DFT (PBEsol) run on Li2ErCuBr6 (C2) finished: mass density = 4.62 g/cm³, E_compound − E_competing phases = 35 meV atom⁻¹
r2SCAN meta-GGA run on H-LaBO3 (P21/m) finished: mass density = 5.11 g/cm³, E_compound − E_competing phases = 16 meV atom⁻¹, E_coh per atom = 7.06 eV/atom [lab value: density 5.06 g/cm³ (high-temperature monoclinic, directly measured density)]
r2SCAN meta-GGA run on YCo3 (Cmcm) finished: mass density = 7.51 g/cm³, E_compound − E_competing phases = 39 meV atom⁻¹, E_coh per atom = 4.67 eV/atom, DOS at the Fermi level = 0.65 per eV per atom
r2SCAN meta-GGA run on hafnium germanate (I41/a) finished: mass density = 8.45 g/cm³, E_compound − E_competing phases = -14 meV atom⁻¹, E_coh per atom = 6.42 eV/atom
r2SCAN meta-GGA run on Ni4Si (Cmmm) finished: mass density = 8.37 g/cm³, E_compound − E_competing phases = 25 meV atom⁻¹, E_coh per atom = 4.98 eV/atom, DOS at the Fermi level = 0.84 per eV per atom
r2SCAN meta-GGA run on TmIrSn (P-62m) finished: mass density = 13.01 g/cm³, E_compound − E_competing phases = -123 meV atom⁻¹, DOS at the Fermi level = 0.59 per eV per atom
r2SCAN meta-GGA run on ZrSnO4 (Cmmm) finished: mass density = 6.05 g/cm³, E_compound − E_competing phases = 41 meV atom⁻¹, E_coh per atom = 6.12 eV/atom
r2SCAN meta-GGA run on rhombohedral LAO finished: mass density = 6.51 g/cm³, E_compound − E_competing phases = -69 meV atom⁻¹, E_coh per atom = 6.83 eV/atom [lab value: density 6.51 g/cm³ (pseudocubic perovskite, single crystal, 298 K)]
r2SCAN meta-GGA run on Ca2BiScO6 (P21/c) finished: mass density = 5.56 g/cm³, E_compound − E_competing phases = -25 meV atom⁻¹, E_coh per atom = 5.44 eV/atom
DFT (PBEsol) run on MgTi4O8 (F-43m) finished: mass density = 3.87 g/cm³, E_compound − E_competing phases = 52 meV atom⁻¹, DOS at the Fermi level = 0.48 per eV per atom
r2SCAN meta-GGA run on Sc3Bi2Te (I4/mmm) finished: mass density = 7.09 g/cm³, E_compound − E_competing phases = 26 meV atom⁻¹, E_coh per atom = 4.15 eV/atom, DOS at the Fermi level = 0.38 per eV per atom
r2SCAN meta-GGA run on La4IrHg (F-43m) finished: mass density = 8.72 g/cm³, E_compound − E_competing phases = 4 meV atom⁻¹, E_coh per atom = 4.46 eV/atom, DOS at the Fermi level = 0.70 per eV per atom